Calculated properties

PBE gives Cd2TeS (P-4m2) a mixing enthalpy with respect to F-43m CdTe and F-43m CdS of 37.82 meV/atom.